First-principles data

Within r2SCAN-L, VIr (space group I4$_{1}$/amd, #141) (cell parameters taken from TaIr) is found to have a calculated band gap of 0.0 eV.